NbO₅Se in P1 by DFT-PBEsol → cell parameter a 5.273 Å, cell parameter along the b axis 5.671 Å, cell parameter along the c axis 7.412 Å
Bi₂O₂Te (bismuth oxytelluride) in I4/mmm, Si on the Te site (Si_Te), site fraction 1/5 by DFT-PBEsol → substitution energy E_sub 2.71 eV
VMnRuZn in F-43m by MACE-MPA-0 (machine-learned potential) → isotropic aggregate VP 5.356 km/s, isotropic aggregate VS 2.732 km/s, Debye characteristic temperature from elastic data 383.7 K
BaScO3 in Pm-3m, In substituting for Sc, 1 in 8 by PET-OMAD-S (machine-learned potential) → substitution energy E_sub 5.37 eV
AlO₆Sc₃ in C2/m, neutral O vacancy (V_O) (3-fold site), supercell size: 40 atoms, reference: pure elements by vdW-DF2 (remark: doubtful: it includes the strain energy of another functional's geometry) → energy of formation 6.79 eV
BiIn₃S₆(010) in P2₁/m, film 3.9 angstroms in thickness by HISS+SOC → E_vac − E_CBM 4.44 eV
Pd4Te in P-421c, (110) surface, 15.2 Å film by DFT (r2SCAN) → density of states within about 0.2 eV of the Fermi energy 0.728 states/eV per atom
Cu₆Pt₅Zn(001) in Immm, film 11.4 angstroms in thickness by hybrid DFT (HSE06) → theoretical band gap 0.00 eV
AgAu₂Nb(11-20) in R3m, film 8.7 angstroms in thickness by DFT-PBEsol → theoretical band gap 0.00 eV
CsCu3O2 in P-3m1, Ni substituting for Cu, 1 in 18 by DFT-PBEsol (remark: doubtful) → theoretical widest DOS gap near the Fermi level EF 1.067 eV
Y2Ni3B6 in Cmmm by DFT (r2SCAN) → density of states within about 0.4 eV of the Fermi energy 0.362 states/eV per atom
AlCu₂GaS₂Se₂ in C2, Cl on the S site (Cl_S), 25% Cl substitution by PBEsol+U (remark: doubtful: the moment doesn't fit the electron count, so bands are partly filled on this k-mesh) → total spin magnetic moment of the cell 0.894 μB, largest atomic spin magnetic moment 0.246 μB
HfN₅Ti₃V in Cm, neutral O interstitial defect (Oᵢ), 30 atoms per supercell by r2SCAN-L → density of states within about 0.4 eV of the Fermi energy 0.407 states/eV per atom
Br₄Cl₂TiTl₂(110) in C2/m, film 11.5 angstroms in thickness by DFT (r2SCAN) → E_vac − E_CBM 5.05 eV
GaNTi₂ MAX phase, Ta on the Ti site (Ta_Ti), site fraction 1/16 by DFT (r2SCAN) → substitution energy E_sub 1.13 eV
Pb₄S₅Sn(100) in I4/m, film 18.6 angstroms in thickness by DFT-PBEsol (remark: doubtful: the cells may differ in a second way, such as a distortion that only some of them made, so their differences needn't come from the stated change) → ionization potential 4.37 eV
Ni₂PSiY in I4mm by DFT-PBEsol → density of states within about 0.4 eV of the Fermi energy 0.481 states/eV per atom
Li₂N₅Ta₃(100) in C2/m, film 9.7 angstroms in thickness by r2SCAN+D3(BJ) → density of states within about 0.2 eV of the Fermi energy 0.145 states/eV per atom
AlCa₆Mg₅ in C2/m, Sn on the Mg site (Sn_Mg) (site 1 of 3), site fraction 1/10 by DFT (r2SCAN) → density of states within about 0.4 eV of the Fermi energy 0.636 states/eV per atom
Ga5Al3Te3Se5 in P3m1, Bi substituting for Se (site 5 of 5), 1 in 15 by rVV10 → theoretical gap between the highest occupied and lowest unoccupied levels 0.000 eV
ordered PbS₀.₅Se₀.₅ in Cm, neutral H interstitial defect (Hᵢ), supercell size: 36 atoms, reference: pure elements by DFT (LDA) (remark: doubtful: it includes the strain energy of another functional's geometry) → energy of formation 0.49 eV
Au₈Pd in I4/mmm by DFT-PBEsol → bulk modulus B0 179 GPa
Sc2RuSn in P4/mmm, (110) surface, 6.8 Å film by MACE-MPA-0 (machine-learned potential) → specific surface energy 1.22 J/m^2
ordered Cd₀.₂Zn₀.₈O in I-4 by hybrid DFT (HSE06) → reflectivity R(λ = 589 nm) 17.56 %, RI at 589 nm 2.370, imaginary refractive index (589 nm) 0.378, RI at 193 nm 1.863, imaginary refractive index (193 nm) 0.407
MgRhY in Pnma, Zn on the Mg site (Zn_Mg), site fraction 1/8 by DFT (r2SCAN) → substitution energy E_sub -0.23 eV
AuPd₆Zn in P4/mmm by DFT (LDA) → density of states within about 0.4 eV of the Fermi energy 0.956 states/eV per atom
rhombohedral bismuth selenide, C on the Se site (C_Se) (3-fold site), 8.33% C substitution by r2SCAN+D3(BJ) (remark: doubtful: the moment doesn't fit the electron count, so bands are partly filled on this k-mesh) → theoretical widest DOS gap near the Fermi level EF 0.321 eV, theoretical gap between the highest occupied and lowest unoccupied levels 0.000 eV [expt.: undoped Bi2Se3 (rhombohedral, R-3m): band gap 0.3 eV (single crystal)]
Al₂In₃P₄Sb in R3m by PET-OMAD-S (machine-learned potential) → bulk modulus B0 63 GPa
Ag₃Al₂Au₈(010) in Cmmm, film 14.9 angstroms in thickness by hybrid DFT (HSE06) → theoretical band gap 0.00 eV
AlGeSc in I4/mmm, Zn on the Ge site (Zn_Ge), site fraction 1/10 by DFT-PBEsol → cell parameter a 3.925 Å, cell parameter along the c axis 13.71 Å, mean distance between the dopant and its 9 nearest neighbours 2.744 Å, relative change in mean atomic volume 0.188 %
CrSeBr (chromium selenide bromide) in P3m1, two-dimensional crystal, 3 layers thick by DFT (LDA) (remark: doubtful) → ionization potential 4.72 eV
Hf₂S₃Se₃Zr in P31m, two-dimensional crystal, 3 layers thick by r2SCAN+D3(BJ) → cleaving energy 0.36 J/m^2